Simulation summary

Task: estimate the r²SCAN+SOC result for Ti6In2N in P-3m1 (at 4.5 GPa).
Answer: mean atomic volume 15.7 A^3/atom

Q: What does DFT (PBEsol) give for cubic Al1 Cr4 Mo1 in F-43m, No. 216 (uniaxial strain ε = -0.75% along [110])?
A: The mean atomic volume is 12.4 A^3/atom.